Simulation summary

At the ωB97X-D3(BJ) level, the TS of the ligand exchange AlF₃(g) + Zn(C₂H₅)₂(g) → Al(C₂H₅)F₂(g) + Zn(C₂H₅)F(g) (reaction path with 2S+1 = 1) shows a magnitude of the imaginary wavenumber of 69 cm^-1, a d(F–Zn) of the additional bond between the reactants of 2.19 angstrom, a bond order (Mayer) of the additional F···Zn bonding interaction between the reactants of 0.23 and a net Hirshfeld charge on the first reactant moiety of -0.28 e. At the HSE level, H on O's site in B-Ta2O5 (space group C2/c) (on the 8f site with 2 Ta neighbours at a mean 1.92 Å, with the pure elements as reservoirs) (remark: not checked against measurements) shows a defect formation energy at mid-gap of 3.06 eV, a favored charge state for the Fermi level at the gap center of 1 e, a formation energy (charge +1, Fermi level at VBM) of 0.68 eV and a formation energy (charge 0, Fermi level at VBM) of 5.10 eV. According to HSE, polar orthorhombic (Pca21) ZrO₂ with Gd on 6.25% of the cation sites and F on 3.12% of the anion sites (cell and ions relaxed to zero stress, single Zr₃₀Gd₂O₆₂F₂ SQS cell) (remark: not checked against measurements) has a Hill bulk modulus, BH of 201 GPa and a shear modulus G (VRH) of 101 GPa. At the ωB97M-V/C-PCM//B3LYP-D4 with no outer waters level, the reaction [Ca(H₂O)₉]²⁺ + C₄H₄O₆²⁻ ⇌ [Ca(C₄H₄O₆)(H₂O)₅] + 4 H₂O in aqueous solution (ligand, in any protonation state: L-tartrate) (remark: the same calculation in ωB97M-V/SMD missed its lab check) shows a lg K for complex formation at 25 °C of 11.0. At the harmonic transition-state theory on rev-vdW-DF2 level, the reaction CH2N* → HCN* + H* on Si-terminated ZrSi2(021) (axes c < a < b) (remark: this method missed its lab check on barriers) shows a decadic logarithm of the forward rate coefficient in s⁻¹ at 200 °C of 1.8, a decadic logarithm of the forward rate coefficient in s⁻¹ at 300 °C of 3.8, a decadic logarithm of the forward rate coefficient in s⁻¹ at 400 °C of 5.1 and a log10 of the reverse rate constant in s⁻¹ at 300 °C, per site at unit coverages of 4.8. At the r²SCAN level, an H atom (of a hydroxyl; nearest O at 0.995 and 1.81 Å; its O has Ga at 1.93 Å (which has 4 O), Zn at 2.06 Å (4 O), Zn at 2.23 Å (5 O)) at an O vacancy holding two H (charge +2; as one H on metal and a hydroxyl; the missing O was bonded to 1 In, 1 Ga and 2 Zn; nearest metals In at 2.0 Å, Zn at 2.2 Å, Zn at 2.4 Å, Ga at 2.6 Å and Zn at 3.5 Å) in amorphous mixed oxide of indium, gallium and zinc in the atomic proportions 1:1:2 (remark: such values missed their lab check, which had only other elements; a learned potential made the glass; includes a lasting rearrangement of the glass) shows a ²H C_Q of 0.208 MHz and an asymmetry parameter of the nuclear quadrupole interaction of 0.04. At the GGA-PBEsol level, Ge at the fcc Cu Σ5 (310)[001] symmetric tilt GB (one segregated atom for every 0.81 nm² of boundary) (remark: only its sign in r2SCAN was checked against measurements) shows a solute-induced change in the work of separation per solute atom in the Rice-Wang model, lowest-energy site on either fracture surface (negative = embrittling) of -0.53 eV. According to HSE06 (partly with r²SCAN force constants) + T-matrix and Boltzmann transport, boron substituting for zinc in rhombohedral IGZO (space group R3m, No. 160) (ordered host, defect charge +1, defect density 1E20/cm³, carrier scattering of phonons omitted, direction-averaged) (remark: the same calculation in r2SCAN missed its lab check on dopants that give free carriers; the defect's scattering is probably a little low; the real, disordered material conducts heat much less well) has a κ_lat at room temperature with the defect modeled as a pure force-constant perturbation of 19.1 W/(m K). At the detailed balance with unit sticking on r²SCAN+rVV10//rev-vdW-DF2 level, the AlH₂(Me-amd) fragment at the Al/Co-terminated CoAl (110) surface (Me-amd: N,N'-dimethylacetamidinate) (remark: the same calculation in rev-vdW-DF2 missed its lab check on binding energies; the slab's lower magnetic state isn't used) shows a log10 of the desorption rate constant in s⁻¹ at 200 °C of -27.0, a log10 of the desorption rate constant in s⁻¹ at 300 °C of -19.3 and a log10 of the desorption rate constant in s⁻¹ at 400 °C of -13.9. According to rev-vdW-DF2//r²SCAN+rVV10, the reaction toluidine → C7H8N* + H* (by N-H scission, opening one of the surface's Si-O bonds; toluidine = p-toluidine) on methylated amorphous SiO₂ as a model for SiOCH, with 2.8 Si–CH₃ nm⁻² and 1.4 OH nm⁻² (cell footprint 1.45 nm²) (remark: not checked against measurements; one patch of a glass that a learned potential made; the slab may have a lower form) has an energy of the adsorbed products relative to the separated reactants of 0.53 eV. At the r²SCAN level, the (116) symmetric tilt boundary with tilt axis [11̄0] in C11b MoSi₂ (remark: not checked against measurements) shows a GB energy of 1.247 J/m² and a ΔV/A of 0.15 angstrom. At the r²SCAN+rVV10 level, aluminum-doped ZrO₂ in the polar Pca2_1 phase, Al on 6.25% of cation sites with compensating V_O on 1.56% of O sites (-1% biaxially strained (001) film, disorder represented by a single Zr₃₀Al₂O₆₃ SQS, concerted polarization flip via Pbcm as the oxygens pass between cations from one side of their plane to the other) shows a volume per cation at the transition state of 32.61 Å³ and a calculated band gap Eg (at the transition state) of 3.75 eV. At the PBE0-D3(BJ)/SMD//B3LYP-D4 level, NH₄⁺-assisted Si–O cleavage by aqueous HF₂⁻ in the SiF₃-OSi(OH)₃ model of SiO₂ (associative route in 1 M pre-associated etchant with 3 extra explicit solvent waters) (remark: this method missed its lab check; the change with temperature is unreliable) shows a log10 of the reaction rate per bond in 1/s from the Eyring equation at 80 °C with the preassociated etchant complex at 1 M of 8.7. At the ωB97M-V//ωB97X-D3(BJ) level, gaseous Mo(O)MeCl (name: chloro(methyl)oxomolybdenum) (remark: the singlet is spin-contaminated, so the true gap is probably about twice this) shows a singlet–triplet splitting ΔEST (singlet minus triplet, no ZPE) of 0.31 eV. At the rev-vdW-DF2 level, an ordered monolayer of the alkyne C20H38 (R-C≡CH → RCC* + ½ H2, R = octadecyl) on bare Mo(110) substrate (surface density 4.77 molecules per nm², 1 in each cell) (remark: this kind of calculation missed its lab check) shows an adlayer thickness from the outermost atom of the uncoated surface to that of the adsorbates, disregarding hydrogen of 21.1 angstrom. At the r²SCAN+rVV10 on rescaled rev-vdW-DF2 geometries level, one hafnium atom incorporated on the cobalt sublattice of CoSi at 0.9 Å below the Co/Si-terminated (100) face (remark: the same calculation in rev-vdW-DF2 missed its lab check on pure metals; the slab may have a lower magnetic state) shows an E_segr from a like site at 4.3 Å depth to this site (negative if exothermic) of -3.01 eV.